DFT results

NH₂/H-terminated AlN(10-10) (one NH₂ on each surface Al, one H on each surface N), band of the scissor of NH2 bonded to Al (4 modes per cell) at the reacting site before the step N-H* + Hf(NMe2)4 → N-Hf(NMe2)3* + HNMe2, 0.9 nm² cell / rev-vdW-DF2 (remark: not checked against measurements) / surface-normal component of the infrared intensity per cell 63 km/mol
a-InGaO (In:Ga = 1:1), O atom (bonded to 1 In and 3 Ga; 2.64 Å from the defect) at interstitial H (charge -1; as H on metal; nearest metals Ga at 1.7 Å, Ga at 2.2 Å, In at 2.3 Å, In at 2.9 Å and Ga at 3.1 Å) / DFT-r2SCAN (remark: such values missed their lab check; a learned potential made the glass; usually not the lowest form at this charge; includes a lasting rearrangement of the glass) / ¹⁷O QCC (C_Q) 2.74 MHz / asymmetry parameter of the nuclear quadrupole interaction 0.83
amorphous Si₃N₄ with 4.3 NH₂ and 4.3 NH per 100 Å² of surface, reaction N-H* + MoOF4 → N-MoF4(OH)*, 1.16 nm² cell / r²SCAN+rVV10 (remark: its edge-sharing tetrahedra may be unusually reactive; one patch of a glass that a learned potential made; the slab has a lower form) / length of the new H-O bond in the product 0.97 Å / length of the new Mo-N bond in the product 1.91 Å
single Ru adatom on Cu(111) with Au in a quarter of its top layer / r²SCAN+rVV10 (remark: the added element's arrangement is assumed) / nearest-neighbour distance to Cu at the saddle point for the most facile hop 2.30 Å / saddle-point height over the outermost atom of the clean surface, lowest-energy hopping path 1.71 Å / Bader charge in the transition state (TS) of the easiest hop 0.25 e / absolute Hirshfeld spin moment of the adatom at the saddle point of the easiest hop 2.66 μ_B